Computed values

Compound; Space group; Functional; Result
RbYbSb; P4/nmm; HSE06; theoretical band gap 1.84 eV
Cr₄GeInN₂; P-6m2, No. 187; r2SCAN; "bare Drude plasma energy 2.61 eV; lowest unscreened intraband plasma energy over electric-field directions 0.93 eV; position of the lowest plasmon resonance 14.62 eV; solar absorptance α_s (opaque) 47 %; visible light transmittance of a 10 nm film 23 %; hyperbolic window width 0.00 eV"